decomposition of adsorbed C<sub>2</sub>H<sub>5</sub> to adsorbed CH<sub>3</sub> and adsorbed CH<sub>2</sub> on the Rh(100) surface | RPBE//rev-vdW-DF2 (remark: not checked against measurements) | energy of reaction with all species adsorbed separately 0.20 eV
tmeda* → CH<sub>3</sub>N(CH<sub>2</sub>)CH<sub>2</sub>CH<sub>2</sub>N(CH<sub>3</sub>)CH<sub>3</sub>* + H* on Co/Si-terminated CoSi<sub>2</sub>(110), tmeda: tetramethylethylenediamine | r2SCAN+rVV10//rev-vdW-DF2 (remark: not checked against measurements) | energy of reaction with all species adsorbed separately -0.19 eV
reaction Al(Me-amd)Cl* → AlCl* + Me-amd* on Al/Cu-terminated η2-CuAl(001) (axes b < c < a), Me-amd: N,N'-dimethylacetamidinate | optB88-vdW//rev-vdW-DF2 (remark: this method puts whole depositions too far uphill) | energy of reaction with all species adsorbed separately 0.51 eV
otherwise clean GaSb(110), reaction Cl* + H* → HCl(g) (recombinative desorption) at two top atoms that face each other across a trough (Ga-Cl and Sb-H), 1.58 nm² cell | r2SCAN+rVV10 (remark: not checked against measurements) | net reaction energy to the desorbed, separated products 0.91 eV | reaction energy to the adsorbed products, before desorption 0.45 eV | energy of desorption of the gaseous product 0.46 eV
on Ru(10-11), the step SiHOC(CH<sub>3</sub>)(CHC(CH<sub>3</sub>)(O))(a) → acac(a) + SiH(a), acac: acetylacetonate | optB88-vdW//rev-vdW-DF2 (remark: not checked against measurements) | energy of reaction with all species adsorbed separately -0.72 eV
fluorinated (111) surface of cubic bixbyite In<sub>2</sub>O<sub>3</sub>, 3.4 F atoms/nm², ligand transfer F* + SiCl3(CH3) → Cl* + SiFCl2(CH3), which hands Cl to a top In atom (originally bonded to 3 O and 3 F), A = 1.78 nm² per surface cell | r2SCAN+rVV10 (remark: not checked against measurements) | ΔE<sub>rxn</sub> (separated reactants → separated products) -0.91 eV | ΔE<sub>rxn</sub> (separated reactants → adsorbed products, before desorption) -1.56 eV | ΔE<sub>des</sub> of the gaseous product 0.65 eV
the reaction Al(N(CH3)2)2* + Ti(CH3)Cl3* → Al(N(CH3)2)2Cl* + Ti(CH3)Cl2* on Al-terminated Al3Ti(110) | optB88-vdW//rev-vdW-DF2 (remark: this method puts whole depositions too far uphill) | energy of reaction with all species adsorbed separately 0.02 eV
elementary step SiH<sub>3</sub>CH<sub>3</sub>* → CH<sub>3</sub>* + SiH<sub>3</sub>* on the Si-terminated tetragonal MoSi<sub>2</sub>(112) slab bearing 12.1 O per nm², lateral cell area: 1.24 nm² | r2SCAN+rVV10//rev-vdW-DF2 (remark: not checked against measurements; the surface itself rearranges; the layer rearranges into a higher form than its reference, and a lower one may exist; the layer has a lower arrangement that the search missed; may include a further rebuilding of the surface) | energy of reaction with all species adsorbed separately -0.92 eV
formation of cyclo[CCHCHCHCH]* and H* from a chemisorbed Cp ligand on Cu(111) | optB88-vdW//rev-vdW-DF2 (remark: not checked against measurements) | energy of reaction with all species adsorbed separately 1.20 eV
the reaction H2* → 2 H* on Al-terminated D023-ZrAl3(110) | rev-vdW-DF2 (remark: not checked against measurements) | energy of reaction with all species adsorbed separately -0.50 eV
HfH(NH)F(ads) → HfHF(ads) + NH(ads) on mixed-terminated (Hf/N) HfN(100) | r2SCAN+rVV10//rev-vdW-DF2 (remark: this method puts whole depositions too far uphill) | energy of reaction with all species adsorbed separately 1.74 eV
reaction Ti(cyclo[CCHCHCHCH])(CH3)2(Cp)* → Ti(CH3)2(Cp)* + cyclo[CCHCHCHCH]* on Si-terminated C49-TiSi2(021) (axes a < c < b) | optB88-vdW//rev-vdW-DF2 (remark: this method puts whole depositions too far uphill) | energy of reaction with all species adsorbed separately 0.13 eV
the reaction CH3O* → HCHO* + H* on Ir(100) | r2SCAN+rVV10//rev-vdW-DF2 (remark: not checked against measurements) | energy of reaction with all species adsorbed separately -0.54 eV
AlH(CH<sub>3</sub>)<sub>2</sub>* → Al(CH<sub>3</sub>)<sub>2</sub>* + H* on the Al-terminated RuAl(100) surface with 2.5 acac/nm² preadsorbed, 1.61 nm² cell, acac: acetylacetonate | rev-vdW-DF2 (remark: this method puts whole depositions too far uphill) | energy of reaction with all species adsorbed separately 0.02 eV
GeSe<sub>2</sub> in the amorphous state, reaction Ge-Se + NH3 → Ge-NH2 + H-Se of one molecule with one Ge-Se bond, attack on the Ge of an GeSe4 unit at one 2.37 Å bond chosen for a low saddle point, leaving Se shared by 2 Ge with a bridging angle of 101° | PBE0-D3(BJ) on r2SCAN+rVV10 geometries (remark: the same calculation in r2SCAN+rVV10 missed its lab check on reaction energies; a learned potential made the glass) | reaction energy relative to the gas-phase molecule and the pristine glass (negative = exothermic) 0.20 eV
the reaction Al(acac)I2* → Al(acac)I* + I* on Al-terminated NiAl(100), acac: acetylacetonate | r2SCAN+rVV10//rev-vdW-DF2 (remark: this method puts whole depositions too far uphill) | energy of reaction with all species adsorbed separately -0.49 eV
Hf<sub>2</sub>Si<sub>2</sub>O<sub>5</sub>N<sub>2</sub> in the amorphous state, reaction Si-O + HBr → Si-Br + H-O of one molecule with one Si-O bond, attack on the Si of an SiO4 unit at one 1.64 Å bond chosen for a low saddle point, leaving O shared by 2 Si with a bridging angle of 135° | r2SCAN+rVV10 (remark: this method missed its lab check on reaction energies; a learned potential made the glass; other bonds change too; the search is unsure in glasses with a metal; the molecule splits at another bond first) | reaction energy relative to the gas-phase molecule and the pristine glass (negative = exothermic) 0.94 eV
GeO<sub>2</sub> in the amorphous state, reaction Ge-O + HCl → Ge-Cl + H-O of one molecule with one Ge-O bond, minimum over the sampled bonds of this type | rev-vdW-DF2 on r2SCAN+rVV10 geometries (remark: the same calculation in r2SCAN+rVV10 missed its lab check on reaction energies; a learned potential made the glass; the attacked bond doesn't fully break) | reaction energy relative to the gas-phase molecule and the pristine glass (negative = exothermic) -0.91 eV
GeS<sub>2</sub> in the amorphous state, reaction S-S + H2O → S-OH + H-S of one molecule with one S-S bond, at one 2.05 Å bond picked for a low product, with the attacked S bonded to 2 S, and the leaving S to 1 S and 1 Ge at an angle of 98° to the bond | rev-vdW-DF2 on r2SCAN+rVV10 geometries (remark: the same calculation in r2SCAN+rVV10 missed its lab check on reaction energies; a learned potential made the glass) | reaction energy relative to the gas-phase molecule and the pristine glass (negative = exothermic) 0.59 eV
bare monoclinic WO3(001), etch step CH3Cl(g) → CH3 (on 1 O) + Cl (on 1 W) (CH3Cl breaking its C-Cl bond), 1.08 nm² cell | ωB97M-V//r2SCAN+rVV10 (remark: not checked against measurements) | reaction energy from the separated reactants to the product -0.25 eV
SiOCN (amorphous, 11 at% H, model formula Si<sub>40</sub>O<sub>40</sub>N<sub>18</sub>C<sub>10</sub>H<sub>14</sub>), reaction Si-N + CH3OH → Si-OCH3 + H-N of one molecule with one Si-N bond, minimum over the sampled bonds of this type | rev-vdW-DF2 on r2SCAN+rVV10 geometries (remark: the same calculation in r2SCAN+rVV10 missed its lab check on reaction energies; the glass is a bond-switching model) | reaction energy relative to the gas-phase molecule and the pristine glass (negative = exothermic) -1.23 eV
the reaction AlH2(dmap)* → AlH2* + dmap* on Al-terminated Ni2Al3(10-11), dmap: 1-dimethylamino-2-propoxide | optB88-vdW//rev-vdW-DF2 (remark: this method puts whole depositions too far uphill) | energy of reaction with all species adsorbed separately 0.11 eV
the reaction SiCl3CH3* → SiCl2CH3* + Cl* on Si/Ti-terminated Ti5Si3(0001) | RPBE//rev-vdW-DF2 (remark: not checked against measurements; the program warned about an electronic state) | energy of reaction with all species adsorbed separately -2.92 eV
MgSiO<sub>3</sub> in the amorphous state, reaction Si-O + HCl → Si-Cl + H-O of one molecule with one Si-O bond, at one 1.57 Å bond of the attacked SiO4 unit, selected for low transition-state energy, the leaving O bridging 1 Si and 1 Mg at an angle of 117° | r2SCAN on r2SCAN+rVV10 geometries (remark: the same calculation in r2SCAN+rVV10 missed its lab check on reaction energies; a learned potential made the glass; other bonds change too; the search is unsure in glasses with a metal; the molecule splits at another bond first; the attacked bond doesn't fully break) | reaction energy relative to the gas-phase molecule and the pristine glass (negative = exothermic) 1.47 eV
the reaction Si3H8* → SiH3SiH2SiH2* + H* on Si-terminated NbSi2(10-12) precovered with 7.8 CH3 per nm², 1.53 nm² cell | optB88-vdW//rev-vdW-DF2 (remark: not checked against measurements; the surface itself rearranges; it may split as it lands; an adsorbed state may be short-lived; may include a further rebuilding of the surface) | energy of reaction with all species adsorbed separately -0.14 eV
bare (-111) surface of monoclinic ZrO<sub>2</sub>, etch step *ZrCl + *O + HCl(g) → *ZrCl-Cl + *O-H, where Cl is shared with Zr (HCl splitting its H-Cl bond; once the site has reacted with 1 HCl), A = 1.33 nm² per surface cell | ωB97M-V//r2SCAN+rVV10 (remark: not checked against measurements) | reaction energy from the separated reactants to the product -0.87 eV
amorphous silicon oxycarbide with 9% C and no H (modelled as Si42C10O64), reaction Si-C + HCl → Si-Cl + H-C of one molecule with one Si-C bond, at one 1.88 Å bond picked for a low product, with the attacked Si bonded to 3 O and 1 C, and the leaving C to 4 Si at angles of 108°, 110° and 128° to the bond | PBE0-D3(BJ) on r2SCAN+rVV10 geometries (remark: the same calculation in r2SCAN+rVV10 missed its lab check on reaction energies; the glass is a bond-switching model) | reaction energy relative to the gas-phase molecule and the pristine glass (negative = exothermic) -1.75 eV
H-terminated 4H-SiC(0001) (one H per surface Si atom), etch step (*C)3SiH + H2O2(g) → (*C)2SiH(OH) + *C(OH) (H2O2 breaking the Si-C back bond), 0.98 nm² slab model | rev-vdW-DF2//r2SCAN+rVV10 (remark: not checked against measurements; on the hexagonally stacked one of this polytype's two terraces; other bonds change too) | reaction energy from separated reactants to product -0.05 eV
the reaction NH* → H* + N* on Al/Co-terminated CoAl(110) precovered with 14.3 Al per nm², 0.91 nm² cell | RPBE//rev-vdW-DF2 (remark: not checked against measurements; the surface itself rearranges) | energy of reaction with all species adsorbed separately -0.09 eV
(01-12) surface of InF<sub>3</sub>, ligand transfer F* + BCl3 → Cl* + BFCl2, which hands Cl to a top In atom (originally bonded to 6 F; already with 2 Cl in place of as many F), A = 1.17 nm² per surface cell | r2SCAN+rVV10 (remark: not checked against measurements; other bonds change too; the product has a lower form) | ΔE<sub>rxn</sub> (separated reactants → separated products) 0.05 eV | ΔE<sub>des</sub> of the gaseous product 1.31 eV
cleavage of adsorbed Si<sub>2</sub>H<sub>6</sub> to adsorbed SiH<sub>3</sub>SiH<sub>2</sub> plus adsorbed H on Ru/Si-terminated CsCl-type RuSi(110) precovered to 6.2 CO per nm², lateral cell area: 0.97 nm² | rev-vdW-DF2 (remark: not checked against measurements; an adsorbate has partly split; an adsorbed state may be short-lived; it may split as it lands) | energy of reaction with all species adsorbed separately -0.75 eV
Si<sub>0.5</sub>Ge<sub>0.5</sub>(100)-2×1 with one H saturating the dangling bond of each dimer atom, etch step (*Ge)(*Si)(*SiH)GeH + H(g) → (*Ge)(*Si)GeH2 + *SiH• (H• breaking the Ge-Si dimer bond, from the Ge side), at a site with one Ge that starts bonded to H at 1.54, Si at 2.40, Si at 2.46 and Ge at 2.44 Å, whose 2.46 Å bond breaks, 1.22 nm² cell | rev-vdW-DF2//r2SCAN+rVV10 (remark: not checked against measurements; one random arrangement of the alloy) | reaction energy from separated reactants to product -1.26 eV